Simulation summary

PBEsol+DMFT gives Fe<sub>2</sub>In<sub>3</sub>Sr (Cmcm) (remark: not the ground state) a largest lasting moment of a d shell in the paramagnet of 2.268 μB and a largest instantaneous moment of a d shell of 2.565 μB.
DFT-HSE06 predicts that substitutional Li on the Co site in CoTa<sub>2</sub> (I4/mcm) (site fraction 1/8) has a substitution energy of 2.11 eV.
DFT-HSE06 gives O<sub>8</sub>Sn<sub>3</sub>Zr (I-42m) a volume of 11.4 Å³/atom.
r2SCAN+D4 gives a neutral Ga-on-As antisite (site 2 of 4) in GaAl2As2Sb (P1) (48-atom cell, from the pure elements) (remark: doubtful) a formation energy of 2.62 eV.
MS-B86bl predicts that substitutional Sb on the Se site (site 6 of 7) in Pt<sub>2</sub>SSe<sub>7</sub>Ti<sub>2</sub> (P3m1) (site fraction 1/21) (remark: doubtful: it includes the strain energy of another functional's geometry) has a substitution energy of 1.71 eV.
DFT-PBEsol gives HfO<sub>4</sub>W (I4<sub>1</sub>md) (remark: without LO-TO splitting) a highest zone-center phonon of 725 cm-1.
WC gives a neutral vacancy on the Al sublattice (7-fold site) in Al<sub>3</sub>CaFe<sub>2</sub> (Cmcm) (24-atom supercell, referenced to the pure elements) (remark: doubtful: it includes the strain energy of another functional's geometry) a formation energy of 2.84 eV.
DFT-PBEsol gives Rh<sub>2</sub>Y<sub>2</sub>Zn(010) (Immm) (8.7 Å thin film) a surface energy of 1.64 J/m2.